{"compound": "rhombohedral Ag2 F6 Pt1", "space_group": "R-3", "method": "r2SCAN+rVV10", "Pugh ratio (K/G)": 6.47, "longitudinal speed of sound [km s⁻¹]": 2.69, "transverse sound velocity [km s⁻¹]": 0.96, "vm [km s⁻¹]": 1.10, "Debye temp. [K]": 137, "minimum lattice thermal conductivity [W/m-K]": 0.45}
{"compound": "triclinic Al3 Ca8 Fe5 O20", "space_group": "P1", "method": "r2SCAN+U", "mean atomic volume [Å³ per atom]": 11.9}
{"compound": "rhombohedral C2 Ta1 Ti1", "space_group": "R-3m", "method": "r2SCAN meta-GGA", "ρ × λ (worst axis) [×10⁻¹⁶ Ω m²]": 9.96}
{"compound": "monoclinic Na2Mg(H2P2O7)2·4H2O", "space_group": "P2_1/m", "method": "r2SCAN+rVV10", "EFG tensor eigenvalue Vzz for Mg [×10²¹ V/m²]": 0.24, "asymmetry parameter η of the Mg EFG tensor": 0.52, "magnitude of the Mg quadrupole coupling constant [MHz]": 1.14, "position of the highest-frequency peak in the magnesium NQR spectrum [MHz]": 0.326}
{"compound": "ZnF2", "space_group": "P42/nmc", "method": "r2SCAN meta-GGA", "EFG tensor eigenvalue Vzz for Zn [×10²¹ V/m²]": 4.96, "asymmetry parameter η of the Zn EFG tensor": 0.00, "magnitude of the Zn quadrupole coupling constant [MHz]": 14.6, "position of the highest-frequency peak in the zinc NQR spectrum [MHz]": 4.39, "EFG tensor eigenvalue Vzz for F [×10²¹ V/m²]": 7.60, "asymmetry parameter η of the F EFG tensor": 0.50}
{"compound": "tetragonal Ir1 Mg1 Sn4", "space_group": "I4/mcm", "system": "Mössbauer hyperfine parameters of 119Sn", "method": "r2SCAN meta-GGA", "Sn IS vs. CaSnO3 or SnO2 [mm/s]": 2.31, "Sn quadrupole splitting [mm/s]": 0.46, "EFG tensor eigenvalue Vzz for Sn [×10²¹ V/m²]": -4.90, "asymmetry parameter η of the Sn EFG tensor": 0.94}
{"compound": "ytterbium iron garnet (Yb3Fe5O12)", "method": "r2SCAN+U", "mean atomic volume [Å³ per atom]": 11.6}
{"compound": "tetragonal Ba4 P4 Si1", "space_group": "P4_2/nmc", "method": "r2SCAN+rVV10", "E_above_hull [meV per atom]": 32, "cohesive energy of the solid [eV/atom]": 4.28, "calculated density [g/cc]": 4.22}
{"compound": "monoclinic C12H2AgCl2N4", "space_group": "P2/c", "method": "r2SCAN+rVV10", "remark": "metallic, and in good metals electrons carry most of the heat", "Pugh ratio (K/G)": 2.49, "longitudinal speed of sound [km s⁻¹]": 4.14, "transverse sound velocity [km s⁻¹]": 2.11, "vm [km s⁻¹]": 2.37, "Debye temp. [K]": 304, "minimum lattice thermal conductivity [W/m-K]": 0.86}
{"compound": "monoclinic As7 Ca4 Ir8", "space_group": "P2_1/m", "method": "r2SCAN meta-GGA", "ρ × λ (worst axis) [×10⁻¹⁶ Ω m²]": 76.8}
{"compound": "monoclinic Bi1 K2 Sc1 Te4", "space_group": "P2/m", "method": "r2SCAN+rVV10", "mean atomic volume [Å³ per atom]": 34.3}
{"compound": "triclinic C11H8Cl2CuN2O", "space_group": "P-1", "method": "HSE06 hybrid DFT", "theoretical lowest direct bandgap [eV]": 2.94}